First-principles data

crystal, symmetry, case, method, remark, density of states within about 0.4 eV of the Fermi energy [states/eV per atom]
BaCaZrNbO6, Cm, 1 + 1 superlattice, DFT (PBE), doubtful, 0.212